Simulation summary

We ran PET-OMat-S (machine-learned potential) on IrPt3Rh4 (R-3m) (pressure: 4.5 GPa) and found that its average volume per atom is 14.4 Å³ per atom.

When Ca2Co4B4ON (Cmmm) is calculated with DFT-r2SCAN, the average volume per atom is 10.2 Å³ per atom.